Within B2GP-PLYP-D3(BJ)//ωB97X-D3(BJ), the gas-phase dissociation HfBr(NMe2)3 → Hf(NMe2)3 + Br (remark: not checked against measurements) is found to have a bond dissociation energy at 0 K of 5.12 eV.

the gas-phase dissociation GeCl4(NMe3) → GeCl3(NMe3) + Cl was studied in r2SCAN-D4//ωB97X-D3(BJ) (remark: not checked against measurements), where its bond dissociation energy at 0 K equals 3.11 eV.

Within CCSD(T)//ωB97X-D3(BJ), the gas-phase dissociation LaS → La + S (remark: not checked against measurements; includes a large, rough spin-orbit shift; spin-contaminated; an atom's spin-orbit lowering may be too small) is found to have a bond dissociation energy at 0 K of 5.70 eV.

the unimolecular decomposition of OsOF$_{2}$(g) to OsOF(g) and F(g) was studied in PBE0-D3(BJ)//ωB97X-D3(BJ) (remark: not checked against measurements), where its bond dissociation energy at 0 K equals 4.77 eV.